Simulation summary

| crystal | space group | functional | result |
|---|---|---|---|
| V2FePt | P4/mmm | DFT (r2SCAN) | Bader volume averaged over V sites 10.5 Å³; Bader volume averaged over Fe sites 12.9 Å³; Bader volume averaged over Pt sites 20.9 Å³ |
| HgKRb2F5 | Immm | DFT (r2SCAN) | Bader volume averaged over Rb sites 25.8 Å³; Bader volume averaged over K sites 23.6 Å³; Bader volume averaged over Hg sites 17.3 Å³; Bader volume averaged over F sites 17.5 Å³ |
| Cu3PtLa3 | Imm2 | DFT (r2SCAN) | Bader volume averaged over La sites 24.9 Å³; Bader volume averaged over Pt sites 26.1 Å³; Bader volume averaged over Cu sites 22.1 Å³ |
| ZnYPO | P4/nmm | DFT (r2SCAN) | Bader volume averaged over Y sites 13.7 Å³; Bader volume averaged over Zn sites 12.8 Å³; Bader volume averaged over P sites 26.1 Å³; Bader volume averaged over O sites 12.8 Å³ |
| Pd2Mg3Sc3 | P-62m | DFT (r2SCAN) | Bader volume averaged over Sc sites 13.5 Å³; Bader volume averaged over Mg sites 15.9 Å³; Bader volume averaged over Pd sites 38.2 Å³ |
| europium | Cmme | DFT (r2SCAN) | Bader volume averaged over Eu sites 43.3 Å³ |
| CsLiNpO3 | Cmcm | r2SCAN+U | Bader volume averaged over Cs sites 34.0 Å³; Bader volume averaged over Li sites 2.9 Å³; Bader volume averaged over Np sites 17.4 Å³; Bader volume averaged over O sites 17.0 Å³ |
| TlAs4O6Br | P6/mmm | r2SCAN+rVV10 | Bader volume averaged over Tl sites 28.9 Å³; Bader volume averaged over As sites 15.6 Å³; Bader volume averaged over O sites 14.6 Å³; Bader volume averaged over Br sites 35.6 Å³ |